BaAgSn2S6 (C2/c) by r2SCAN+rVV10 => shortest Sn–S distance 2.41 Å, shortest Ag–S distance 2.42 Å, shortest Ba–S distance 3.25 Å
CuCdPtO4 (Imma) by r2SCAN => shortest Cu–O distance 1.98 Å, shortest Pt–O distance 2.02 Å, shortest Cd–O distance 2.18 Å
Ir4ZnAl3 (Pmmm) by r2SCAN => shortest Ir–Al distance 2.55 Å, shortest Ir–Zn distance 2.59 Å
Na3NpZr2S6 (C2/m) by r2SCAN => shortest Zr–S distance 2.63 Å, shortest Na–S distance 2.77 Å, shortest Np–S distance 2.77 Å
NiSiSe3 (C2/m) by r2SCAN+rVV10 => shortest Si–Se distance 2.28 Å, shortest Ni–Se distance 2.32 Å
MgPtO3 (R3c) by r2SCAN => shortest Mg–O distance 2.00 Å, shortest Pt–O distance 2.03 Å
Na4Ni(P2O7)F2 (Imma) by r2SCAN+U => shortest P–O distance 1.51 Å, shortest Ni–F distance 1.98 Å, shortest Na–F distance 2.11 Å, shortest Na–O distance 2.30 Å
Ti4NbIr5 (P4/mmm) by r2SCAN => shortest Ti–Ir distance 2.63 Å, shortest Nb–Ir distance 2.86 Å